DFT results

| formula | space group | functional | ΔEf [eV atom⁻¹] |
|---|---|---|---|
| Pt₂SSeTe₂ | R3m | r²SCAN+rVV10 | 0.0 |
| manganese germanium nitride | P6₃/mmc | PBEsol | 0.0 |